Calculated properties

Task: estimate the HSE06@PBE result for the (11-20) surface of GaBP2 [P3m1] (3.5 Å film).
Answer: VBM depth below vacuum 6.02 eV

Q: What does LDA give for the (010) surface of Ge2STe [Cm] (8.0 Å film)?
A: The VBM depth below vacuum is 5.01 eV.

Q: What does LDA give for the (001) surface of cubic CsO4Cl [F-43m] (4.0 Å film)?
A: The VBM depth below vacuum is 7.10 eV.

Task: estimate the PBE+D3(BJ) result for a two-dimensional (2D) nanosheet of ordered Cd0.5Zn0.5PS3 [C2] (2 layers).
Answer: VBM depth below vacuum 6.13 eV